DFT results

According to PBEsol, a (100)-oriented surface of SrCu2Ge2 (I4/mmm) (8.4-Å-thick slab) (remark: doubtful) has an average DOS within approximately ±0.2 eV of the Fermi level of 0.422 states/eV per atom.

According to PBE, a (100)-oriented surface of tetragonal zirconium trialuminide (8.0-Å-thick slab) has an average DOS within approximately ±0.2 eV of the Fermi level of 0.551 states/eV per atom.

According to PBE, molybdenum has an average DOS within approximately ±0.2 eV of the Fermi level of 0.610 states/eV per atom and a Fermi-surface average of vF of 8.173 10⁵ m/s.

According to PBE, NiCoS2 (P-3m1) has an average DOS within approximately ±0.2 eV of the Fermi level of 0.852 states/eV per atom and a Fermi-surface average of vF of 3.087 10⁵ m/s.

At the LDA (VWN) level, a (010) surface slab of VNi2 (≈7-Å-thick layer) shows an average DOS within approximately ±0.2 eV of the Fermi level of 1.340 states/eV per atom.

According to PBEsol, a (0001)-oriented surface of NaBi3 (P63/mmc) (8.4-Å-thick slab) has an average DOS within approximately ±0.2 eV of the Fermi level of 0.379 states/eV per atom.

According to PBEsol, a (110)-oriented surface of HfTiN2 (P4/mmm) (4.4-Å-thick slab) has an average DOS within approximately ±0.2 eV of the Fermi level of 0.545 states/eV per atom.

At the PBE level, a (100) surface slab of barium monosilicide (thickness of about 8 Å, with substitution of the outermost Ba by Y) shows an average DOS within approximately ±0.2 eV of the Fermi level of 1.079 states/eV per atom.

At the r2SCAN level, half-Heusler YAuPb shows an average DOS within approximately ±0.2 eV of the Fermi level of 0.054 states/eV per atom.

At the LDA level, MoSiC2 (P63mc) shows an average DOS within approximately ±0.2 eV of the Fermi level of 0.352 states/eV per atom.

According to PBEsol, the (010) surface of TiIrSi2 (P21/m) (6.0 Å film) has an average DOS within approximately ±0.2 eV of the Fermi level of 0.707 states/eV per atom.

At the AM05 level, a (11-20)-oriented surface of TlPb (R-3m) (8.6-Å-thick slab) shows an average DOS within approximately ±0.2 eV of the Fermi level of 0.545 states/eV per atom.

According to PBE, the (110) surface of Fe2PtPd (P4/mmm) (3.8 Å film) has an average DOS within approximately ±0.2 eV of the Fermi level of 1.051 states/eV per atom, a spin polarisation near the Fermi level of -64.97 % and a max. atomic spin moment ms of 3.092 Bohr magnetons.

According to LDA, a (110)-oriented surface of Ti2ZrCN2 (I4mm) (6.5-Å-thick slab) (remark: doubtful) has an average DOS within approximately ±0.2 eV of the Fermi level of 0.300 states/eV per atom.

According to PBEsol, a (100)-oriented surface of Co2InSb (P21) (4.9-Å-thick slab) has an average DOS within approximately ±0.2 eV of the Fermi level of 1.147 states/eV per atom, a spin polarisation near the Fermi level of -37.72 % and a max. atomic spin moment ms of 1.250 Bohr magnetons.

According to PBE+D3(BJ), a sheet of ZrVAs2Cl2 (Pm) (2 layers) has an average DOS within approximately ±0.2 eV of the Fermi level of 0.545 states/eV per atom, a spin polarisation near the Fermi level of 71.23 % and a max. atomic spin moment ms of 1.030 Bohr magnetons.

According to PBEsol, a (10-11)-oriented surface of germanium (P63/mmc) (9.3-Å-thick slab) has an average DOS within approximately ±0.2 eV of the Fermi level of 0.424 states/eV per atom.

According to PBEsol, a (100)-oriented surface of LiIr3 (Imm2) (4.0-Å-thick slab) has an average DOS within approximately ±0.2 eV of the Fermi level of 1.291 states/eV per atom.

According to PBE, VSi2 (Fddd) has an average DOS within approximately ±0.2 eV of the Fermi level of 0.477 states/eV per atom.

At the LDA level, the (010) surface of ZrTiSi4 (Amm2) (7.2 Å film) shows an average DOS within approximately ±0.2 eV of the Fermi level of 0.618 states/eV per atom.

At the vdW-DF2 level, the (101) surface of Ni2B (I4/mcm) (4.8 Å film) shows an average DOS within approximately ±0.2 eV of the Fermi level of 0.504 states/eV per atom.

According to LDA, Si5CGe4 (R3m) has an average DOS within approximately ±0.2 eV of the Fermi level of 0.099 states/eV per atom.

According to PBE, orthorhombic tungsten diphosphide has an average DOS within approximately ±0.2 eV of the Fermi level of 0.185 states/eV per atom.

According to PBE, B2 CoTi (Pm-3m) (remark: doubtful) has an average DOS within approximately ±0.2 eV of the Fermi level of 0.893 states/eV per atom and a Fermi-surface average of vF of 3.474 10⁵ m/s.